* amorphous InGaZnO4 with a low mass density of 4.75 g cm⁻³, In atom (neighbours O at 2.09, 2.09, 2.13 and 2.13 Å; nearest metal Zn at 3.16 Å; 1.95 Å from the defect) at an O vacancy (charge +1; the missing O was bonded to 2 In and 1 Ga; nearest metals Ga at 1.7 Å, In at 2.0 Å, In at 2.3 Å, Ga at 3.3 Å and Zn at 3.8 Å): LAK on r²SCAN geometries (remark: a learned potential made the glass; this form is never the stable one in HSE06) N_s↑ − N_s↓ in the atom's PAW sphere 0.037 electrons, p-orbital spin population in the atom's PAW sphere 0.031 electrons, d component of the site-projected spin magnetisation (PAW sphere) 0.009 electrons